First-principles data

otherwise H-covered Si(001)-2×1, gain peak (mostly the symmetric Si-H stretch of SiH3 bonded to Ge) in the infrared difference spectrum (after less before, reacting groups only, field normal to the surface, 20 cm-1 line width) of the step SiH3CH3(g) → SiH3* + CH3* (at the two atoms of one dimer (bare Ge and bare Ge)), 2.4 nm² cell; r2SCAN+rVV10 (remark: not checked against measurements; this method's intensities are noisy on Si and Ge, and weak ones by twofold or more; the product may have lower forms); gain in integrated IR intensity per cell, taken as that of one line of matching height 34 km/mol
Q³ α-cristobalite SiO$_2$(101) surface (4.9 SiOH nm⁻²), gain peak (mostly the antisymmetric C-H stretch of CH3 bonded to Ga) in the infrared difference spectrum (after less before, reacting groups only, field normal to the surface, 20 cm-1 line width) of the step O-H* + GaMe3 → O-GaMe2* + CH4, 1.6 nm² cell; r2SCAN+rVV10 (remark: not checked against measurements; the product may have lower forms); gain in integrated IR intensity per cell, taken as that of one line of matching height 8.2 km/mol